DFT results

Calculations on MnFe₂Al₃ (space group No. 65) with LDA yield a density of states within about 0.2 eV of the Fermi energy of 0.987 states/eV per atom, an electron spin polarization in an energy window around EF of -60.09 % and a largest single-site spin moment (m_max) of 2.028 μ_B.

Calculations on CF₂OS (space group No. 14) with r2SCAN+D3(BJ) yield an E_form of -1.15 eV/atom.

Calculations on Fe3Co3Pd2 (space group P4mm) (at 9 GPa) with PBEsol yield a density of states within about 0.2 eV of the Fermi energy of 0.689 states/eV per atom, an electron spin polarization in an energy window around EF of -54.21 % and a largest single-site spin moment (m_max) of 2.797 μ_B.

Calculations on Zn₇Al (space group No. 225) with PBEsol yield a Hill-averaged Poisson ratio of 0.344, a longitudinal sound velocity vl (polycrystalline) of 4.285 km/s, a shear sound speed (polycrystalline) of 2.092 km/s and an elastic Debye temperature θD of 287.2 K.